DFT results

At the optB88-vdW//rev-vdW-DF2 level, HCO adsorbed on Mo(110) precovered with 6.2 O per nm² (1.12 nm² cell) (remark: the same calculation in rev-vdW-DF2 missed its lab check on clean surfaces) shows an E_f [CH₄(g)/H₂O(g)/H₂(g) reference] of 0.67 eV and a change in adsorbate binding energy from the clean surface (positive = weakened, negative = strengthened) of 0.51 eV.
At the a collision-limit estimate on PBE0-D3(BJ) level, the gas-phase reaction GeH3(nPr) → GeH3 + nPr (remark: not checked against measurements) shows a log10 of an upper bound on the high-pressure rate constant in s⁻¹ at 200 °C of -14.3, a log10 of an upper bound on the high-pressure rate constant in s⁻¹ at 300 °C of -8.5 and a log10 of an upper bound on the high-pressure rate constant in s⁻¹ at 400 °C of -4.4.
According to RPBE on r2SCAN geometries, Au substituting for W at the unstable stacking fault for 1/2[11̄1] slip on (110) in tungsten (Im3̄m, No. 229) (remark: not checked against measurements; the reference site may not be converged) has a segregation energy at the site closest to the fault plane (negative = bound) of -1.192 eV.
At the PBE0-D3(BJ)//ωB97X-D3(BJ) level, the gas-phase dissociation RuO3F → RuO2F + O (remark: not checked against measurements) shows a ΔE_diss(0 K) of 3.20 eV.
According to r2SCAN meta-GGA, migration of the B interstitial in aluminum (Fm3̄m, No. 225) (at the highest saddle for diffusion in three dimensions, B next to 6 Al) (remark: rough, from a coarse k-mesh) has a V_rel of 12.3 Å^3.
At the r2SCAN+rVV10 level, an O vacancy near the interface of amorphous HfO2 on amorphous InGaZnO4 (2.0 Å into the amorphous InGaZnO4 from interface 2, total charge 0, reaction: the O vacancy + H2 → 2 H on its cations) (remark: one path at one site in one model; not checked against measurements) shows a relative energy of the initial state (zero: separated neutral site and H₂ gas molecule) of 0.50 eV, an energy at the top of the minimum-energy path relative to the unreacted neutral site and isolated H₂ of 1.30 eV and an EFS relative to neutral site + H₂(g) of 0.21 eV.
At the rev-vdW-DF2 level, the elementary step CH₃NH* + * → CH₃* + NH* on Ir(111) shows a length of the breaking C-N bond in the transition state of 1.95 Å, a magnitude of the TS imaginary frequency with the slab atoms held fixed of 579 1/cm, a net Bader charge of the adsorbate at the transition state of -0.31 e and a ΔE_ZPE‡ for the forward reaction of -0.11 eV.
According to rev-vdW-DF2//r2SCAN+rVV10, an inhibitor layer of ethanol (bound by EtOH + OH* → C2H5O* + H2O) on Cu₂O(100) surface bearing 5.6 bridging OH groups per nm², representing the native oxide of copper (1.43 nm² cell) (remark: r2SCAN+rVV10 missed its lab check on layers' densities and losses) has a stepwise reaction energy per added molecule for a coverage increase from 0 to 0.7 molecules/nm² of -0.14 eV, a stepwise reaction energy per added molecule for a coverage increase from 0.7 to 1.4 molecules/nm² of -0.18 eV, a stepwise reaction energy per added molecule for a coverage increase from 1.4 to 2.1 molecules/nm² of -0.17 eV, a stepwise reaction energy per added molecule for a coverage increase from 2.1 to 2.8 molecules/nm² of -0.21 eV, a stepwise reaction energy per added molecule for a coverage increase from 2.8 to 3.5 molecules/nm² of -0.12 eV and a stepwise reaction energy per added molecule for a coverage increase from 3.5 to 4.2 molecules/nm² of -0.16 eV.
At the B2GP-PLYP-D3(BJ)//ωB97X-D3(BJ) level, the gas-phase dissociative electron attachment e⁻ + TaH2F → TaH2⁻ + F (remark: not checked against measurements; a ground state's spin is unsure; spin-contaminated) shows a thermochemical reaction threshold ΔE(0 K) of 6.10 eV.
At the LAK on r2SCAN geometries level, an O atom (bonded to 2 In, 1 Ga and 1 Zn; 3.12 Å from the defect) at an O vacancy holding one H (charge -1; as H on metal; the missing O was bonded to 2 Ga and 1 Zn; nearest metals Zn at 1.6 Å, Ga at 1.8 Å, Ga at 1.9 Å, Zn at 3.2 Å and In at 3.3 Å) in amorphous InGaZnO₄ (a-InGaZnO₄) (remark: such values missed their lab check; a learned potential made the glass; it may ionize in a larger cell; metals trap two of the electrons, and in HSE06 such forms are almost never as stable as charge +1) shows a C_Q (e²qQ/h) of ¹⁷O of 2.05 MHz.
At the transition-state theory on rev-vdW-DF2//r2SCAN+rVV10 level, the reaction [C2H5O]* + RuCp2 → C5H5* + [C2H5O]Ru(C5H5) (RuCp2 = bis(cyclopentadienyl)ruthenium) at a full inhibitor layer of ethanol (bound by EtOH → C2H5O* + ½ H2; 4.7 per nm²), less one molecule per cell, on bare Cu(111) (1.48 nm² cell, gas at 10 Pa) (remark: not checked against measurements; a lower path may exist; an inhibitor lifts off the surface, over an unknown barrier; from a constrained structure, not a true saddle; the true top may be higher; with estimated vibrations) shows a log10 of the first-order rate constant for reaction of the adsorbed species, in s⁻¹, at 250 °C of -12.8.
According to HSE06 ΔSCF on r2SCAN+rVV10 geometries, a surface O atom (bonded to 2 La, and to Hf of the adsorbate; 0.9 Å above the adsorbate-free surface's top heavy atom) beside the adsorbed product of the step HfCl4 → HfCl3* + Cl* on unfunctionalized (0001) face of hexagonal La₂O₃ (coverage 0.83 per nm²) (remark: its lab check passed, but had no case like this; the product may have lower forms; a little less sure, as it converged slowly) has an O 1s binding energy (referenced to the vacuum level of the adsorbate-free surface, calibrated to one measured line) of 534.39 eV.
According to r2SCAN meta-GGA, Mo substituting for Si at the coincidence interface of tetragonal MoSi2(110) with N-terminated wurtzite AlN(000-1) (one antisite atom per 0.71 nm², matched at 4:9 surface cells, rotated by 0.1°, AlN strained by -2.8% and -3.1%) (remark: not checked against measurements; an idealized interface, with no sites tried inside the AlN; the conductor would break within itself first; the fracture surfaces are metastable) has a surface segregation energy of an antisite defect in bulk MoSi₂ to the MoSi₂ fracture surface, negative if bound of -4.52 eV.
At the PBE0-D3(BJ)//ωB97X-D3(BJ) level, gas-phase negative ion formation via e⁻ + CH₃F → CH₂F⁻ + H (remark: not checked against measurements) shows a thermochemical reaction threshold ΔE(0 K) of 4.11 eV.
According to CCSD(T)//ωB97X-D3(BJ), gaseous C2HF3 (name: trifluoroethylene) (remark: not checked against measurements; the ion is at best metastable) has a vertical detachment energy (VDE) of the anion of 0.86 eV.
According to r2SCAN meta-GGA, the Hᵢ–C_Al pair in alpha-alumina (charge +2, C1 symmetry, local vibrational mode: the highest of 6, mainly a stretch of O-H) (remark: may depend on the cell's size and k-points) has a KE(defect H)/KE(mode) of 0.94, a fraction of the mode's kinetic energy on one O atom 1.01 Å from the defect H atom of 0.06 and an inclination to the c axis of the motion of the hydrogen atom in the defect of 34 °.